{"formula": "Ag6SnSb", "sg": "No. 187", "xc": "r²SCAN+rVV10", "mean density of states in a window of roughly ±0.4 eV centred on EF [states/eV per atom]": 0.255}
{"formula": "PdIn", "sg": "No. 221", "xc": "DFT (LDA)", "mean density of states in a window of roughly ±0.4 eV centred on EF [states/eV per atom]": 0.346}
{"formula": "TaMo3", "sg": "P4/mmm", "case": "neutral Mo vacancy (site 1 of 4), 32-atom cell", "xc": "DFT-HSE06", "mean density of states in a window of roughly ±0.4 eV centred on EF [states/eV per atom]": 0.501}
{"formula": "Cu3PSe4", "sg": "P-43m", "case": "Sb substituting for Se, 1 in 16", "xc": "DFT-r2SCAN", "mean density of states in a window of roughly ±0.4 eV centred on EF [states/eV per atom]": 0.355}
{"formula": "Ta5W3", "sg": "No. 123", "case": "Ta-site Sc (Sc_Ta) (site 3 of 3), 1 of 20 replaced", "xc": "DFT-PBEsol", "mean density of states in a window of roughly ±0.4 eV centred on EF [states/eV per atom]": 0.951}
{"formula": "MgHfNi4", "sg": "No. 216", "case": "neutral antisite Ni on the Mg sublattice (Ni_Mg), 24-atom host supercell", "xc": "DFT-HSE06", "mean density of states in a window of roughly ±0.4 eV centred on EF [states/eV per atom]": 0.455}
{"formula": "ordered SrCu2As0.5Sb1.5", "sg": "No. 115", "case": "neutral antisite Sb on the Cu sublattice (Sb_Cu) (site 2 of 3), 30-atom host supercell", "xc": "DFT-r2SCAN", "mean density of states in a window of roughly ±0.4 eV centred on EF [states/eV per atom]": 0.258}
{"formula": "GeSiC", "sg": "No. 1", "xc": "DFT-PBEsol", "remark": "doubtful", "mean density of states in a window of roughly ±0.4 eV centred on EF [states/eV per atom]": 0.170}
{"formula": "W8Ge2GaSi13", "sg": "No. 107", "case": "near configuration", "xc": "DFT-HSE06", "mean density of states in a window of roughly ±0.4 eV centred on EF [states/eV per atom]": 0.164}
{"formula": "Pt2PdGe", "sg": "No. 69", "case": "neutral Pt vacancy (V_Pt) (13-fold site), 32-atom host supercell", "xc": "DFT-HSE06", "mean density of states in a window of roughly ±0.4 eV centred on EF [states/eV per atom]": 0.244}
{"formula": "ordered ZrS1.5Te0.5", "sg": "No. 12", "case": "S-site As (As_S) (site 2 of 3), 1 of 18 replaced", "xc": "rVV10", "mean density of states in a window of roughly ±0.4 eV centred on EF [states/eV per atom]": 0.170}
{"formula": "Sc3TlB", "sg": "No. 221", "case": "neutral Sc vacancy (V_Sc), 35-atom host supercell", "xc": "HSE12s", "mean density of states in a window of roughly ±0.4 eV centred on EF [states/eV per atom]": 0.648}
{"formula": "D019 Fe3Ga", "case": "Ga-site Co (Co_Ga), 1 of 6 replaced", "xc": "DFT-PBEsol", "remark": "doubtful", "mean density of states in a window of roughly ±0.4 eV centred on EF [states/eV per atom]": 1.054, "spin polarisation of the electronic states near the Fermi level [%]": 16.14, "total magnetization of the cell [μ_B]": 32.05, "largest local magnetic moment (spin contribution) [μ_B]": 2.014}
{"formula": "MgHf4S8", "sg": "No. 12", "case": "neutral Hf vacancy (V_Hf) (site 1 of 2), 26-atom host supercell", "xc": "DFT-PBEsol", "mean density of states in a window of roughly ±0.4 eV centred on EF [states/eV per atom]": 0.043}
{"formula": "Ba2PtPd3Ga4", "sg": "No. 21", "case": "Pd-site Cd (Cd_Pd) (5-fold site), 1 of 9 replaced", "xc": "DFT-PBEsol", "mean density of states in a window of roughly ±0.4 eV centred on EF [states/eV per atom]": 0.525}
{"formula": "ordered Hf1.5Zr0.5N", "sg": "No. 164", "case": "Zr-site W (W_Zr), 1 of 6 replaced", "xc": "vdW-DF-C09", "mean density of states in a window of roughly ±0.4 eV centred on EF [states/eV per atom]": 0.646}